reaction Rh(EtCp)(CO)* → Rh(EtCp)* + CO* on Rh(111) | rev-vdW-DF2 (remark: this method puts whole depositions too far uphill) | reaction energy at infinite separation of the adsorbed species: -0.06 eV